DFT results

Compound & Symmetry & Method & Result \\
\hline
RhIr2Ga3 & P4/mmm, tetragonal & r²SCAN & elastic stiffness constant C11 333 GPa; elastic stiffness constant C12 185 GPa; elastic stiffness constant C13 184 GPa; elastic stiffness constant C33 330 GPa; elastic stiffness constant C44 76.1 GPa; elastic stiffness constant C66 77.1 GPa \\
SrMg2Pd & Cmcm, orthorhombic & r²SCAN & average Sr Bader charge 1.26 e; average Mg Bader charge 0.94 e; average Pd Bader charge -3.14 e \\
Ru2Ir & Cmcm, orthorhombic & r²SCAN & average interband contribution to Im(ε) in the 800–2500 nm range 45 \\
Au2InSnBi & C2/m & HSE & theoretical bandgap energy 0.00 eV \\